According to rev-vdW-DF2, PbSnS2 (Pmc21) has a volume per atom of 25.4 A^3/atom.